According to r2SCAN meta-GGA, MgHg2Be2Te5 [R3m] has a CBM effective mass of 0.11 m₀.

At the HSE06 hybrid DFT level, the zirconium titanium oxide Zr3TiO8 [I-42m] ((001) biaxial strain, ε = -0.8%) (remark: doubtful) shows a CBM effective mass of 2.75 m₀.

According to DFT-LDA, Sr3WO6 (tristrontium tungstate) [Fm-3m] (external pressure of 3 GPa) has a CBM effective mass of 0.72 m₀.

At the HSE06 hybrid DFT level, the yttrium gallium aluminum nitride YGaAl2N4 [C2/m] shows a CBM effective mass of 0.45 m₀.

According to rev-vdW-DF2, CF4 (carbon tetrafluoride) [Cmc2_1] (external pressure of 3 GPa) has a CBM effective mass of 0.68 m₀.

According to rev-vdW-DF2, the aluminum gallium lead bromide AlGaPbBr6 [R3] (+1% [11-20] uniaxial strain, lateral dimensions fixed) has a CBM effective mass of 0.46 m₀.

At the rev-vdW-DF2 level, YAgSTe [R-3m] (on the lattice of YAuSTe) shows a CBM effective mass of 0.71 m₀.

At the r2SCAN+D3(BJ) level, C4H6O2 [P2_1/c] (external pressure of 6 GPa) (remark: doubtful) shows a CBM effective mass of 5.69 m₀.